crystal	symmetry	system	method	remark	result
CuAl5	P-3m1	-4.5% uniaxial strain along [0001], other dimensions held	EAM (force field)	-	E_strained − E_unstrained 11.23 meV per atom; uniaxial stress (+ tensile, − compressive) -5.069 GPa
gamma-Sn3N4	-	+3.6% shear strain between [110] and [001]	PET-OMat-S (machine-learned potential)	-	E_strained − E_unstrained 6.941 meV per atom; tangential stress 4.594 GPa
SnGe2Te3	P-3m1	+2% biaxial strain in the (0001) plane	PBEsol	-	E_strained − E_unstrained 5.755 meV per atom; avg. in-plane stress (+ = tension) 1.710 GPa
CdZnSeTe	P3m1	-4.5% uniaxial strain along [1-100]	PET-MAD-S 1.6 (machine-learned potential)	-	E_strained − E_unstrained 10.01 meV per atom; uniaxial stress (+ tensile, − compressive) -2.378 GPa
InGaAlSb3	P3m1	+2.4% uniaxial strain along [11-20]	PBEsol	-	E_strained − E_unstrained 3.134 meV per atom; uniaxial stress (+ tensile, − compressive) 1.463 GPa
Ru2Co2PtAl5	P4mm	-2.4% uniaxial strain along [001]	MACE-MPA-0 (machine-learned potential)	-	E_strained − E_unstrained 6.233 meV per atom; uniaxial stress (+ tensile, − compressive) -6.666 GPa
wurtzite MgTe	-	+3% biaxial strain in the (10-10) plane	RPBE	-	E_strained − E_unstrained 9.646 meV per atom; avg. in-plane stress (+ = tension) 1.499 GPa
TaNbP2	Pmm2	-2% biaxial strain in the (001) plane	PBEsol	-	E_strained − E_unstrained 16.24 meV per atom; avg. in-plane stress (+ = tension) -8.372 GPa
Ir2PtPdSi4	Pm	-1.6% biaxial strain in the (001) plane	PET-MAD-S 1.6 (machine-learned potential)	-	E_strained − E_unstrained 7.817 meV per atom; avg. in-plane stress (+ = tension) -5.468 GPa
In3PAsSb	Imm2	+1.5% biaxial strain in the (001) plane, other dimensions held	PET-OMAD-S (machine-learned potential)	-	E_strained − E_unstrained 4.462 meV per atom; avg. in-plane stress (+ = tension) 1.574 GPa
LaScB2O6	R-3	+1.5% uniaxial strain along [11-20], other dimensions held	PBEsol	-	E_strained − E_unstrained 1.906 meV per atom; uniaxial stress (+ tensile, − compressive) 3.938 GPa
Sr2TiSnO6	P4mm	+0.75% biaxial strain in the (001) plane	rigid-ion Morse (force field)	doubtful	E_strained − E_unstrained 1.307 meV per atom; avg. in-plane stress (+ = tension) 2.152 GPa
Zn4S3Te	Cm	-3% biaxial strain in the (001) plane, other dimensions held	SevenNet-0 (machine-learned potential)	-	E_strained − E_unstrained 17.93 meV per atom; avg. in-plane stress (+ = tension) -4.508 GPa
Re3Te2Se2Br	-	freestanding sheet, +0.5% biaxial strain in its plane	SevenNet-0+D3(BJ) (machine-learned potential)	-	E_strained − E_unstrained 0.283 meV per atom; mean in-plane stress (σ_xx + σ_yy)/2 (negative in compression) 0.319 N/m
zinc-blende CdTe	F-43m	-1% biaxial strain in the (110) plane	PET-OMAD-S (machine-learned potential)	-	E_strained − E_unstrained 1.348 meV per atom; avg. in-plane stress (+ = tension) -0.638 GPa
anti-CdCl2-type Cs2O	-	-3.6% biaxial strain in the (0001) plane	MACE-MPA-0 (machine-learned potential)	doubtful: it relaxed to a cell whose proportions differ from the given one's by over 8%	E_strained − E_unstrained 7.992 meV per atom; avg. in-plane stress (+ = tension) -1.029 GPa
Bi3SbSe3Te3	Cm	+3% biaxial strain in the (001) plane	r2SCAN	-	E_strained − E_unstrained 6.945 meV per atom; avg. in-plane stress (+ = tension) 1.083 GPa
RuPdGe2	Pmn2_1	-0.75% biaxial strain in the (100) plane	r2SCAN	-	E_strained − E_unstrained 1.724 meV per atom; avg. in-plane stress (+ = tension) -2.410 GPa
RuNiAl2	P4/mmm	+1.2% uniaxial strain along [001]	PET-OMat-S (machine-learned potential)	-	E_strained − E_unstrained 1.318 meV per atom; uniaxial stress (+ tensile, − compressive) 2.622 GPa
MgZn4O5	R3m	+1.5% biaxial strain in the (0001) plane	rigid-ion Morse (force field)	-	E_strained − E_unstrained 4.067 meV per atom; avg. in-plane stress (+ = tension) 3.619 GPa
Sn5SiGe6	P3m1	-1% biaxial strain in the (11-20) plane	GFN1-xTB (tight binding)	-	E_strained − E_unstrained 1.252 meV per atom; avg. in-plane stress (+ = tension) -0.822 GPa
pyrochlore Cd2Ta2O7	-	+3% biaxial strain in the (001) plane	CHGNet 0.3.0 (machine-learned potential)	-	E_strained − E_unstrained 18.38 meV per atom; avg. in-plane stress (+ = tension) 7.206 GPa
Cs2AgSbBr6 double perovskite	Fm-3m	-1% biaxial strain in the (001) plane	PET-OMat-S (machine-learned potential)	-	E_strained − E_unstrained 0.682 meV per atom; avg. in-plane stress (+ = tension) -0.311 GPa
SnSi5	Imm2	-3% biaxial strain in the (001) plane	vdW-DF-cx	-	E_strained − E_unstrained 18.63 meV per atom; avg. in-plane stress (+ = tension) -4.452 GPa
InGaP2	P3m1	-3% uniaxial strain along [1-100], other dimensions held	PET-MAD-S 1.6 (machine-learned potential)	-	E_strained − E_unstrained 8.685 meV per atom; uniaxial stress (+ tensile, − compressive) -4.099 GPa
Sr2GaNbO6	P4/mmm	+1.2% shear strain between [100] and [001]	PBEsol	-	E_strained − E_unstrained 0.515 meV per atom; tangential stress 1.089 GPa
CrB4	Immm	+1% biaxial strain in the (010) plane	PET-OMAD-S (machine-learned potential)	-	E_strained − E_unstrained 3.268 meV per atom; avg. in-plane stress (+ = tension) 7.159 GPa
elpasolite Cs2AgBiBr6	-	-2.25% uniaxial strain along [111]	PET-MAD-S 1.6 (machine-learned potential)	-	E_strained − E_unstrained 1.323 meV per atom; uniaxial stress (+ tensile, − compressive) -0.512 GPa
Li5HfP3	C2/c	-2.4% biaxial strain in the (001) plane	PBEsol	-	E_strained − E_unstrained 6.461 meV per atom; avg. in-plane stress (+ = tension) -2.539 GPa
2H-MoTe2	-	+1% biaxial strain in the (0001) plane	LDA	-	E_strained − E_unstrained 2.503 meV per atom; avg. in-plane stress (+ = tension) 1.599 GPa
marcasite-type RuSb2	Pnnm	-1% biaxial strain in the (001) plane	PBEsol	-	E_strained − E_unstrained 4.656 meV per atom; avg. in-plane stress (+ = tension) -3.563 GPa
Ti2SeS	Imm2	+0.75% biaxial strain in the (100) plane	PET-OMAD-S (machine-learned potential)	-	E_strained − E_unstrained 1.526 meV per atom; avg. in-plane stress (+ = tension) 2.112 GPa